Formula & Symmetry & Case & Theory & Remark & CBM effective mass [m_e] \\
\hline
monoclinic ordered MgZr₀.₅Ti₀.₅N₂ & P2/m & - & r²SCAN & doubtful & 0.43 \\
CsLaS2 & R-3m & -0.8% biaxial strain in the (11-20) plane & PBEsol & doubtful & 0.55 \\
triclinic C₁₆H₂₄B₂P₂ & P-1 & at 0.5 gigapascals & rVV10 & - & 2.29 \\
orthorhombic C₄H₉NSe₃ & P2₁2₁2₁ & - & LDA & - & 1.79 \\
Mg2Ti2Ir2InAl & P-4m2 & - & WC & doubtful & 1.02 \\
rhombohedral ordered Sc₀.₄In₀.₄Al₀.₂N & R-3m & R-3m ordering, 25% unlike pairs & r²SCAN & - & 0.66 \\
monoclinic C₈H₁₈N₂O₄ & C2/m & at 4 gigapascals & sX-LDA & - & 1.48 \\
monoclinic LiCdInSe₃ & Cm & (010) plane strained biaxially by +3%, remaining dimensions unchanged & r²SCAN & - & 0.18 \\
tetragonal CaTiO₃ perovskite & - & uniaxial [110] strain of +0.75% & r²SCAN & doubtful & 0.83 \\
PbAu2SiSe4 & I222 & on the lattice of BaAu2SiSe4 & BLYP & - & 0.53 \\
2H-AgAlO₂ & - & - & WC & - & 0.50 \\
K2BaSnI6 & R3 & at 1 GPa & PBEsol & - & 0.95 \\
trigonal BaPb₂Te₃ & P-3m1 & - & PBEsol & - & 0.17 \\
tetragonal MgTa₂O₆ & P4₂/mnm & -3% biaxial strain parallel to (001) & SCAN+rVV10 & - & 1.35 \\
triclinic C₁₈H₁₀Cl₂O₂Se₂ & P-1 & at 4 gigapascals & rVV10 & - & 3.36 \\
Ba3Ti2O3S4 & P63 & - & r²SCAN & - & 2.15 \\